Task: estimate the r2SCAN meta-GGA result for an O atom (of a hydroxyl; neighbours In at 2.18 Å (which has 5 O), In at 2.26 Å (4 O); H at 0.975 Å; 0.98 Å from the defect) at interstitial H (charge -1; as a hydroxyl; nearest metals Ga at 2.4 Å, In at 2.5 Å, Zn at 2.6 Å, In at 2.6 Å and Ga at 3.5 Å) in amorphous phase of InGaZnO₄ (3 K/ps quench) (remark: such values missed their lab check; a learned potential made the glass; metals trap two of the electrons, and in HSE06 such forms are almost never as stable as charge +1; includes a lasting rearrangement of the glass).
Answer: C_Q (e²qQ/h) of ¹⁷O -5.68 MHz and electric-field-gradient (EFG) asymmetry η 0.78